Simulation summary

* KBa16Bi7In7IO48 (F-43m): r2SCANh density 7.39 g/cm³, energy above competing phases 35 meV/atom
* Li5AlTe4 (#11), (101) facet: r2SCAN surface energy 0.2 J/m2
* GdGe39AsSe32S7 (#1): PBE0 band gap by PBE0 2.04 eV
* LiAlCr2V2O8 (Cmc21): r2SCAN+U volume 10 Å³/atom
* hexagonal Bi2Ge2Te5 (#164): rev-vdW-DF2 volume 31 Å³/atom
* ZnTa3Se6 (#182): r2SCAN shear modulus 40 GPa, Young's modulus 102 GPa
* W9PbAs2 (#123): r2SCAN energy of formation 0.1 eV/atom
* Ta4Co3Au2 (#139), (001) facet: RPBE (remark: on (001), next to Au) energy of H2O's fragments side by side in RPBE 1.17 eV
* CdS2 (#61): r2SCAN+rVV10 volume 21 Å³/atom
* Ag7GeS6 (#198): r2SCAN density 5.92 g/cm³, energy above competing phases 27 meV/atom, cohesive energy 3.17 eV/atom, states at Fermi level 0.70 per eV per atom
* rubidium dititanate (#12): r2SCAN density 3.34 g/cm³, cohesive energy 5.66 eV/atom
* Ba3V2O7 (#139): r2SCAN+U energy of a vacancy of O in a face 4.17 eV